Calculated properties

| compound | case | theory | remark | smallest Nb-to-N distance r_min [angstrom] | average change in bond vectors far from the dopants [angstrom] |
|---|---|---|---|---|---|
| Pca2_1 ZrO2 (100) slab in vacuum (6 cation layers) | polar axis c, 1×2 cell, bare, doped with 1 Nb for Zr and 1 N for O per 51 Å² cell, dopants in the middle layers | r²SCAN+rVV10 | not checked against measurements; the doped film is only metastable | 1.92 | 0.02 |